First-principles data

With r²SCAN, we obtain for LaZrTiIr₂ in I4̄m2 a C_abs/V of a small sphere in water (400–700 nm) of 14 μm²/μm³ and a C_abs/V of a small sphere in water (700–1350 nm) of 5.5 μm²/μm³.
With r²SCAN, we obtain for ordered Hf₀.₅Ti₀.₅Pd in P4/mmm a C_abs/V of a small sphere in water (400–700 nm) of 23 μm²/μm³ and a C_abs/V of a small sphere in water (700–1350 nm) of 4.7 μm²/μm³.
With r²SCAN, we obtain for Ag₄Au₅ in I4/mmm a C_abs/V of a small sphere in water (400–700 nm) of 38 μm²/μm³ and a C_abs/V of a small sphere in water (700–1350 nm) of 0.84 μm²/μm³.
With r²SCAN, we obtain for Y4P2SeS in P2/m a C_abs/V of a small sphere in water (400–700 nm) of 8.9 μm²/μm³ and a C_abs/V of a small sphere in water (700–1350 nm) of 29 μm²/μm³.
With r²SCAN, we obtain for Na2Pt3In in R-3m a C_abs/V of a small sphere in water (400–700 nm) of 19 μm²/μm³ and a C_abs/V of a small sphere in water (700–1350 nm) of 5.5 μm²/μm³.
With r²SCAN, we obtain for Zr₄GaC₂Sb in P6̄m2 a C_abs/V of a small sphere in water (400–700 nm) of 18 μm²/μm³ and a C_abs/V of a small sphere in water (700–1350 nm) of 5.5 μm²/μm³.
With r²SCAN, we obtain for Ti₂N in R3̄m a C_abs/V of a small sphere in water (400–700 nm) of 15 μm²/μm³ and a C_abs/V of a small sphere in water (700–1350 nm) of 5.7 μm²/μm³.
Calculations on CaCu9Sn2 in P4/mbm with r²SCAN yield a C_abs/V of a small sphere in water (400–700 nm) of 16 μm²/μm³ and a C_abs/V of a small sphere in water (700–1350 nm) of 4.1 μm²/μm³.
Calculations on L12 VPd₃ with r²SCAN yield a C_abs/V of a small sphere in water (400–700 nm) of 12 μm²/μm³ and a C_abs/V of a small sphere in water (700–1350 nm) of 4.0 μm²/μm³.
Calculations on Ba₂Au₃ZnSb₄ in P4̄m2 with r²SCAN+rVV10 yield a C_abs/V of a small sphere in water (400–700 nm) of 15 μm²/μm³ and a C_abs/V of a small sphere in water (700–1350 nm) of 6.9 μm²/μm³.
Calculations on LaRhPdAl₂ in P4/nmm with r²SCAN yield a C_abs/V of a small sphere in water (400–700 nm) of 22 μm²/μm³ and a C_abs/V of a small sphere in water (700–1350 nm) of 5.4 μm²/μm³.
With r²SCAN, we obtain for Sr₂Pd₃Zn₆ in P6̄2m a C_abs/V of a small sphere in water (400–700 nm) of 21 μm²/μm³ and a C_abs/V of a small sphere in water (700–1350 nm) of 4.2 μm²/μm³.
Calculations on Sc₃Mg₂Cu in P4/mmm with r²SCAN yield a C_abs/V of a small sphere in water (400–700 nm) of 27 μm²/μm³ and a C_abs/V of a small sphere in water (700–1350 nm) of 6.2 μm²/μm³.
Calculations on LaAu₅In in P4/nmm with r²SCAN yield a C_abs/V of a small sphere in water (400–700 nm) of 18 μm²/μm³ and a C_abs/V of a small sphere in water (700–1350 nm) of 5.2 μm²/μm³.
With r²SCAN, we obtain for V₃WIr₄ in Cmmm a C_abs/V of a small sphere in water (400–700 nm) of 7.3 μm²/μm³ and a C_abs/V of a small sphere in water (700–1350 nm) of 4.2 μm²/μm³.
Calculations on Y₃Zn₉Sn₂ in Immm with r²SCAN yield a C_abs/V of a small sphere in water (400–700 nm) of 14 μm²/μm³ and a C_abs/V of a small sphere in water (700–1350 nm) of 4.4 μm²/μm³.
Calculations on Cu₂NiAl in Pmmn with r²SCAN yield a C_abs/V of a small sphere in water (400–700 nm) of 23 μm²/μm³ and a C_abs/V of a small sphere in water (700–1350 nm) of 4.3 μm²/μm³.
With r²SCAN, we obtain for Y₂Pd₂Ag₃ in C2/m a C_abs/V of a small sphere in water (400–700 nm) of 21 μm²/μm³ and a C_abs/V of a small sphere in water (700–1350 nm) of 6.4 μm²/μm³.
Calculations on Ru₃RhGa₄ in Pmmm with r²SCAN yield a C_abs/V of a small sphere in water (400–700 nm) of 17 μm²/μm³ and a C_abs/V of a small sphere in water (700–1350 nm) of 10 μm²/μm³.
Calculations on La₂ScZn₃ in P6₃/mmc with r²SCAN yield a C_abs/V of a small sphere in water (400–700 nm) of 17 μm²/μm³ and a C_abs/V of a small sphere in water (700–1350 nm) of 4.1 μm²/μm³.
Calculations on Bi in I4/mmm with r²SCAN+rVV10 yield a C_abs/V of a small sphere in water (400–700 nm) of 7.1 μm²/μm³ and a C_abs/V of a small sphere in water (700–1350 nm) of 2.9 μm²/μm³.
Calculations on Mg₁₁Rh₂ in I4̄3m with r²SCAN yield a C_abs/V of a small sphere in water (400–700 nm) of 14 μm²/μm³ and a C_abs/V of a small sphere in water (700–1350 nm) of 3.8 μm²/μm³.
With r²SCAN, we obtain for NdB₂C₂ in P4/mbm a C_abs/V of a small sphere in water (400–700 nm) of 21 μm²/μm³ and a C_abs/V of a small sphere in water (700–1350 nm) of 19 μm²/μm³.
With r²SCAN, we obtain for Hf₂ZrAu₆ in C2/m a C_abs/V of a small sphere in water (400–700 nm) of 14 μm²/μm³ and a C_abs/V of a small sphere in water (700–1350 nm) of 5.8 μm²/μm³.
With r²SCAN, we obtain for YSc₂HfRh₄ in R3̄m a C_abs/V of a small sphere in water (400–700 nm) of 20 μm²/μm³ and a C_abs/V of a small sphere in water (700–1350 nm) of 7.7 μm²/μm³.
With r²SCAN, we obtain for Sc₄NbN₅ in Immm a C_abs/V of a small sphere in water (400–700 nm) of 20 μm²/μm³ and a C_abs/V of a small sphere in water (700–1350 nm) of 13 μm²/μm³.
With r²SCAN, we obtain for CaLaMgAg in F4̄3m a C_abs/V of a small sphere in water (400–700 nm) of 30 μm²/μm³ and a C_abs/V of a small sphere in water (700–1350 nm) of 8.9 μm²/μm³.
With r²SCAN, we obtain for ScPd6Ag in P4/mmm a C_abs/V of a small sphere in water (400–700 nm) of 13 μm²/μm³ and a C_abs/V of a small sphere in water (700–1350 nm) of 6.2 μm²/μm³.
Calculations on Sc₂Pt₃Sn in P3̄m1 with r²SCAN yield a C_abs/V of a small sphere in water (400–700 nm) of 24 μm²/μm³ and a C_abs/V of a small sphere in water (700–1350 nm) of 4.7 μm²/μm³.
Calculations on Cu₃Zn₁₃ in Amm2 with r²SCAN yield a C_abs/V of a small sphere in water (400–700 nm) of 7.3 μm²/μm³ and a C_abs/V of a small sphere in water (700–1350 nm) of 4.9 μm²/μm³.
With r²SCAN, we obtain for HfAgAuIn in F4̄3m a C_abs/V of a small sphere in water (400–700 nm) of 14 μm²/μm³ and a C_abs/V of a small sphere in water (700–1350 nm) of 5.8 μm²/μm³.
Calculations on CuAgAu₂ in I4/mmm with r²SCAN yield a C_abs/V of a small sphere in water (400–700 nm) of 31 μm²/μm³ and a C_abs/V of a small sphere in water (700–1350 nm) of 0.98 μm²/μm³.